{"formula": "Sc₄InN₃", "sg": "P6₃/mmc, hexagonal", "xc": "PBEsol", "bulk modulus K [GPa]": 142}